First-principles data

r2SCAN+rVV10 gives KCu$_4$Te$_3$ (P4/mmm) a formation enthalpy of -0.29 eV atom⁻¹.

r2SCAN gives RhSbTe (P2$_1$3) a formation enthalpy of -0.56 eV atom⁻¹.

r2SCAN predicts that Zr$_2$RuPdP$_2$ (P2$_1$/m) has a formation enthalpy of -1.23 eV atom⁻¹.

r2SCAN+rVV10 gives Cs2PdPt (Amm2) a formation enthalpy of 0.01 eV atom⁻¹.